Computed values

Si2CN4 [Aea2] (-2% biaxial strain in the (001) plane) was studied in GGA-PBE (remark: doubtful), where its directionally averaged hole effective mass (harmonic mean) equals 2.401 m_e.
AlGaSb₂ [Cm] was studied in LDA, where its heat of formation equals -0.12 eV per atom.
Within GGA-PBE, an ultrathin sheet of AlInSTe₂ is found to have a mean density of states in a window of roughly ±0.2 eV centred on EF of 0.288 states/eV per atom.
Within SevenNet-0 (machine-learned potential), Ga₂BiLaO₆ [P4/mmm] is found to have a heat of formation of -1.99 eV per atom.